At the optB88-vdW level, ScRuGa [Imma] (remark: doubtful: it includes the strain energy of another functional's geometry) shows a formation energy of -0.57 eV per atom.

At the HSE06 level, LaNi<sub>3</sub>Cu<sub>2</sub> [P6/mmm, #191] (remark: doubtful: it includes the strain energy of another functional's geometry) shows a formation energy of -0.18 eV per atom. In the lab, LaNi3Cu2 (P6/mmm) shows a formation enthalpy of -128.3 kJ/mol (298 K).

According to MACE-MPA-0 (machine-learned potential), Mn2Fe2PdNi [P2/m] has a formation energy of 0.08 eV per atom.

According to LAK, CuSc<sub>3</sub>N<sub>2</sub>S<sub>2</sub> [P-4m2, #115] has a formation energy of -1.56 eV per atom.

According to LAK, KTlInNbTe<sub>4</sub> [I222, #23] (remark: doubtful: it includes the strain energy of another functional's geometry) has a formation energy of -0.58 eV per atom.

At the LDA level, Rb<sub>2</sub>NaInF<sub>6</sub> [I4/m, #87] (remark: doubtful: it includes the strain energy of another functional's geometry) shows a formation energy of -2.94 eV per atom.

According to r2SCAN, GeSi<sub>4</sub>C<sub>5</sub> [I-4, #82] has a formation energy of -0.23 eV per atom.

According to MACE-MPA-0+D3(BJ) (machine-learned potential), CsRbCdMg<sub>2</sub>O<sub>4</sub> [Cm, #8] has a formation energy of -1.92 eV per atom.

At the PET-MAD-S 1.6 (machine-learned potential) level, Hg6SSeTe4 [C2, No. 5] shows a formation energy of -0.19 eV per atom.

According to MS1, Ag2HgGeS2Se2 [C2] has a formation energy of -0.19 eV per atom.

At the HSE06 level, K<sub>2</sub>LiIrCl<sub>6</sub> [I4/m, #87] shows a formation energy of -1.50 eV per atom.

At the LAK level, Ti<sub>2</sub>WPd [P4/mmm, #123] shows a formation energy of -0.27 eV per atom.

At the MS0 level, Cu2CdTiS4 [I-42m] (remark: doubtful: it includes the strain energy of another functional's geometry) shows a formation energy of -0.72 eV per atom.

According to PET-MAD-S 1.6 (machine-learned potential), NbMo<sub>3</sub> [Immm, #71] has a formation energy of -0.06 eV per atom.

At the r2SCAN level, Ag<sub>2</sub>MgSiO<sub>4</sub> [C2/m, #12] shows a formation energy of -1.88 eV per atom.

According to PET-MAD-S 1.6 (machine-learned potential), Ge4TeSeS4 [P1, #1] (remark: doubtful: it relaxed to a cell whose proportions differ from the given one's by over 8%) has a formation energy of -0.20 eV per atom.

At the rVV10 level, W2MoS5Te [Cm] shows a formation energy of -0.76 eV per atom.

According to r2SCAN, CuAg<sub>3</sub>In [Cm, #8] has a formation energy of 0.02 eV per atom.

According to LDA, Ga<sub>4</sub>SeTe<sub>5</sub> [R-3m, #166] has a formation energy of -0.21 eV per atom.

At the PBEsol level, SrTaPt [P4/nmm] shows a formation energy of -0.35 eV per atom.

At the AM05 level, Mg<sub>2</sub>Sn<sub>3</sub>PbAs<sub>4</sub> [Pm, #6] (remark: doubtful: it includes the strain energy of another functional's geometry) shows a formation energy of -0.21 eV per atom.

At the TPSS level, Be3Zn3S4Te2 [P3m1] (remark: doubtful: it includes the strain energy of another functional's geometry) shows a formation energy of -0.66 eV per atom.

According to r2SCAN+D3(BJ), Hf<sub>2</sub>SnGeO<sub>8</sub> [C222, #21] (remark: doubtful: it includes the strain energy of another functional's geometry) has a formation energy of -2.75 eV per atom.

According to PBEsol, KTlTeSe<sub>4</sub> [Cm, #8] has a formation energy of -0.39 eV per atom.